| compound | case | theory | remark | average initial-state O 1s core-level binding energy shift relative to the same atoms in the defect-free structure [eV] |
|---|---|---|---|---|
| amorphous InGaZnO4 of low density (5.53 g/cm³) | 19 O atoms (those within 4 Å of the defect) at an O vacancy holding one H (charge -1; as H on metal; the missing O was bonded to 4 In; nearest metals In at 1.9 Å, In at 2.0 Å, In at 2.5 Å, In at 2.7 Å and Ga at 3.6 Å) | r2SCAN | not checked against measurements; a learned potential made the glass; metals trap two of the electrons, and in HSE06 such forms are almost never as stable as charge +1; includes a lasting rearrangement of the glass; without the cell's charged background, about 0.2 eV higher per unit of positive charge | -0.16 |